Simulation summary

Calculations on CaAs2 (Cmcm) with rVV10 (remark: doubtful: it includes the strain energy of another functional's geometry) yield an enthalpy of formation of -0.7 eV per atom.
Calculations on Ba2Ag2CoO2Se2 (I4/mmm) with mBEEF (remark: doubtful: it includes the strain energy of another functional's geometry) yield an enthalpy of formation of -1.4 eV per atom.
With DFT (PBEsol), we obtain for Ca2Mg2AsTe2Cl (Imm2) an enthalpy of formation of -1.2 eV per atom.
Calculations on SrCu2Si (P6_3/mmc, no. 194) with OFR2 yield an enthalpy of formation of -0.3 eV per atom.
With DFT (PBEsol), we obtain for LiSrZnF6 (P312, no. 149) an enthalpy of formation of -2.7 eV per atom.
Calculations on BeZnSn2As4 (I-42m, no. 121) with r2SCAN meta-GGA yield an enthalpy of formation of -0.3 eV per atom.
With PET-OMAD-S (machine-learned potential), we obtain for Pt4Al7Sn (P-43m, no. 215) an enthalpy of formation of -0.8 eV per atom.
With PET-MAD-S 1.6 (machine-learned potential), we obtain for Zr3Rh2AuAl3 (P-62m, no. 189) an enthalpy of formation of -0.8 eV per atom.
Calculations on KIrSe2 (P-3m1, no. 164) with DFT (PBEsol) yield an enthalpy of formation of -0.6 eV per atom.
Calculations on Rh4S3OCl4 (P3m1, no. 156) with r2SCAN+rVV10 yield an enthalpy of formation of -0.8 eV per atom.
Calculations on AgLa2 (P4/mmm, no. 123) with AM05 yield an enthalpy of formation of -0.1 eV per atom.
With DFT (PBEsol), we obtain for Mn4Ru2AlGa5 (I4mm) (remark: not the ground state; doubtful: it relaxed to a cell whose proportions differ from the given one's by over 8%) an enthalpy of formation of -0.2 eV per atom.
With WC, we obtain for Al3NPAs (P3m1, no. 156) an enthalpy of formation of -0.5 eV per atom.
Calculations on ordered AlSe0.25S0.75 (Cm, no. 8) with DFT-LDA yield an enthalpy of formation of -0.9 eV per atom.
With DFT-LDA, we obtain for ordered Ge0.6Si0.4 (R-3m, no. 166) an enthalpy of formation of 0.0 eV per atom.
Calculations on Ag3Cu (Pmm2) with DFT-LDA yield an enthalpy of formation of 0.1 eV per atom.
With r2SCAN meta-GGA, we obtain for ordered NaCd0.5Zn1.5Al0.5Ga0.5S4 (P1, no. 1) an enthalpy of formation of -1.1 eV per atom.
Calculations on ordered Ge0.25Sn0.75O (Amm2, no. 38) with rVV10 yield an enthalpy of formation of -1.4 eV per atom.
Calculations on InCdAs2 (P2/m, no. 10) with PET-OMat-S (machine-learned potential) yield an enthalpy of formation of 0.0 eV per atom.
With r2SCAN+rVV10, we obtain for HfFe4Au (F-43m, no. 216) an enthalpy of formation of -0.2 eV per atom.
Calculations on AlBiO4 (Cmmm, no. 65) with SevenNet-l3i5 (machine-learned potential) yield an enthalpy of formation of -1.6 eV per atom.
With rVV10, we obtain for YBiO2I2 (P4mm, no. 99) an enthalpy of formation of -2.1 eV per atom.
With rVV10, we obtain for ZrWS4 (P2/m, no. 10) an enthalpy of formation of -1.1 eV per atom.
With r2SCAN+rVV10, we obtain for ordered Ga0.5Al0.5Se0.5S0.5 (P3m1, no. 156) an enthalpy of formation of -0.9 eV per atom.
With HSE06+D3(BJ), we obtain for La2Te2S (R-3m) an enthalpy of formation of -1.9 eV per atom.
With r2SCAN meta-GGA, we obtain for Hf3Ti3Mo2WCu3 (Imm2, no. 44) an enthalpy of formation of 0.0 eV per atom.
With DFT-LDA, we obtain for Ca5S4Se (C2/m) an enthalpy of formation of -2.3 eV per atom.
Calculations on ScCoC2 (Amm2) with r2SCAN meta-GGA yield an enthalpy of formation of -0.4 eV per atom.
Calculations on Cu2ZnSiSe2Te2 (Fmm2, no. 42) with SCAN (remark: doubtful: it includes the strain energy of another functional's geometry) yield an enthalpy of formation of -0.3 eV per atom.
With SOGGA11, we obtain for V6SnSb (Pm-3, no. 200) an enthalpy of formation of -0.2 eV per atom.
With HSE06 hybrid DFT, we obtain for TiAuSi2 (P4/mmm, no. 123) an enthalpy of formation of -0.2 eV per atom.
With DFT (PBEsol), we obtain for Ba2Ni3 (P-3m1, no. 164) an enthalpy of formation of -0.1 eV per atom.